Simulation summary

| formula | symmetry | system | functional | remark | result |
|---|---|---|---|---|---|
| orthorhombic PdSeS | P2$_1$2$_1$2$_1$ | scheme: MBD-FI, parts: layers | the tool for HSE06 with many-body dispersion | - | exfoliation energy (HSE06, no vdW correction) -4.5 meV/Å^2 |
| tetragonal FeCo$_4$ | I4/m | - | the RPA on formation and cohesion (on r²SCAN's orbitals) | from ferromagnetic hcp Co | energy of formation from the elements within the RPA 0.01 eV atom⁻¹ |